DFT results

- HfIrAs [Pnma]: r²SCAN formation energy per atom -0.87 eV atom⁻¹
- hexagonal Cu6Na4O5 [P-62c]: r²SCAN formation energy per atom -0.93 eV atom⁻¹
- monoclinic Ag3KS2 [C2/m]: r²SCAN formation energy per atom -0.49 eV atom⁻¹
- monoclinic AlNaB2O5 [P21]: r²SCAN formation energy per atom -2.71 eV atom⁻¹
- monoclinic ZnBa2H6 [C2]: r²SCAN formation energy per atom -0.45 eV atom⁻¹
- Ti2NiPd [Pmm2]: r²SCAN formation energy per atom -0.41 eV atom⁻¹
- trigonal AlCuS2 [P3m1]: r²SCAN formation energy per atom -0.83 eV atom⁻¹
- NaAg2TaO4 [P2/c]: r²SCAN formation energy per atom -1.84 eV atom⁻¹
- orthorhombic GaCo2AgSe4 [Pmn21]: r2SCAN+rVV10 formation energy per atom -0.39 eV atom⁻¹
- tetragonal CoPb2BaO5 [I4/mcm]: r²SCAN formation energy per atom -1.57 eV atom⁻¹
- cubic Fe7Sb [Im-3m]: r²SCAN formation energy per atom 0.07 eV atom⁻¹
- NdMg7 [Pmmn]: GGA-PBE formation energy per atom -0.06 eV atom⁻¹